First-principles data

| Formula | Symmetry | System | Theory | Result |
|---|---|---|---|---|
| LaZrAu2Ga2 | P-6m2 | - | r2SCAN | elastic stiffness constant C33 123 GPa |
| Zr4GaC3 | P63/mmc | - | r2SCAN | first (lowest) plasmon energy 16.32 eV; spectral extent of optical hyperbolicity 0.00 eV |
| SrYMnS4 | P-1 | - | r2SCAN | average electron effective mass 5.80 m_0 |
| alpha-quartz germanium dioxide | P3121 | Al_Ge-P_Ge pair | PBE0 | donor level (+1/0) above Ev 1.24 eV |
| YAgO2 | P63/mmc | electron transport | HSE06+SOC | Seebeck coefficient α for a doping density of 1e+21/cm³ at 600 K -56 μV K⁻¹ |
| MnPdS4 | Imma | - | r²SCAN+SOC | Mn orbital magnetic moment (spin quantization axis along a) 0.002 μB; orbital contribution to the Mn magnetic moment with spins oriented along the c axis 0.005 μB |
| Cs2AgInCl6 double perovskite | Fm-3m | on the r2SCAN+rVV10 structure | G₀W₀@PBE | theoretical minimum vertical gap between the valence and conduction bands 3.01 eV |
| RbZn(HSeO3)2Br | P2/c | evaluated at temperature T = 300 K | r2SCAN | anharmonic phonon linewidth as a percentage of phonon frequency (weighted by heat capacity) 3.6 |